First-principles data

Within RPBE//r2SCAN+rVV10, the reaction Br(g) → Br(surface) on Br/Ru(10-10) with 17.4 Br atoms nm⁻² adsorbed on the originally clean surface (cell area 0.92 nm²) (remark: r2SCAN+rVV10 missed its lab check; a lower structure may exist; a rebuilt layer, which a real surface needn't reach; its electronic state is in doubt; r2SCAN+rVV10's magnetism here may be an artefact) is found to have an average reaction energy from zero to this coverage of -1.80 eV.
The reaction H2O(g) → O(surface) + H2(g) on Ge(111), with one H on each top Ge atom, after adsorbing 0.8 O per nm² (1.25 nm² cell) was studied in RPBE//r2SCAN+rVV10 (remark: r2SCAN+rVV10 missed its lab check on metals), where its average reaction energy from zero to this coverage equals 0.10 eV.